DFT results

Calculations on RbNbCl₆ (space group #148) (at 8 GPa) with DFT-PBEsol yield a static dielectric constant of 10.
With SevenNet-0 (machine-learned potential), we obtain for Ca2Zr3O8 (space group C2/m) a bulk modulus of 105 GPa.